When Zn4SiGe3O12 [P-1] is calculated with rigid-ion Morse (force field), the bulk modulus is 222 GPa.
When the Y₃Cu₂Al (110) surface [P4/mmm, #123] (d_slab = 9.7 Å) is calculated with DFT-r2SCAN, the work function is 3.37 eV.
We ran BEEF-vdW on the Tb₂BiO₂ (101) surface [I4/mmm, #139] (d_slab = 3.7 Å) (remark: doubtful: it includes the strain energy of another functional's geometry) and found that its surface energy is 0.82 J/m2.
We ran DFT-r2SCAN on YAgSn2S4 [P2/m] (remark: doubtful) and found that its mean electron mass is 0.37 m_e.
We ran DFT-r2SCAN on a neutral C interstitial in BaZnBiSb [C2/m, #12] (32-site supercell) and found that its density of states within about 0.4 eV of the Fermi level is 0.213 states/eV per atom.
We ran DFT-HSE06 on the K₂Pb₂AsSb (112̄0) surface [P3m1, #156] (d_slab = 8.8 Å) and found that its surface energy is 0.35 J/m2.
We ran DFT-PBEsol on the KAsF₆ (112̄0) surface [R3̄m, #166] (d_slab = 7.5 Å) and found that its surface energy is 0.06 J/m2.
We ran LAK on Nb substituting for Pt in PtS [P42/mmc] (1 in 16) (remark: doubtful: it includes the strain energy of another functional's geometry) and found that its substitution energy is 1.15 eV.
We ran mBEEF on I incorporated on the Te sublattice (3-fold site) in LaMnOTe₂ [C2/m, #12] (1 of 12 replaced) (remark: not the ground state; doubtful: the average over energy may be far from the value at the Fermi level itself, and can even change the other way) and found that its spin polarisation near the Fermi level is 67.43 %.
We ran DFT-r2SCAN on La₂Y₂Sc₂O₉ [Cm, #8] and found that its lattice constant a is 18.28 Å, its lattice constant b is 3.880 Å and its lattice constant c is 6.164 Å.
When Ca₂Ni₄ZnP₃ [P4̄m2, #115] is calculated with OFR2, the density of states within about 0.4 eV of the Fermi level is 0.537 states/eV per atom.
We ran DFT (LDA) on MgCd2Hg2Te5 [Imm2] (remark: doubtful: the gap is so narrow that the bands may be crossed or inverted) and found that its calculated band gap is 0.14 eV.
We ran DFT-r2SCAN on the Hf₄RuRh₃ (100) surface [I4/mmm, #139] (d_slab = 9.0 Å) and found that its work function is 4.18 eV.
We ran r2SCAN+D3(BJ) on Hf incorporated on the Bi sublattice (site 2 of 2) in Bi₂O₂ClBr [P4mm, #99] (1 of 8 replaced) (remark: doubtful) and found that its net spin moment of the cell is 0.334 μB and its largest spin moment on one atom is 0.042 μB.
When AlIn₃SbTe₃ [Immm, #71] is calculated with DFT-PBEsol, the energy of formation is -0.21 eV/atom.
When Zn substituting for In in In2Si2O7 [Fd-3m] (1 in 8) is calculated with MS1 (remark: doubtful: it includes the strain energy of another functional's geometry), the substitution energy is 1.75 eV.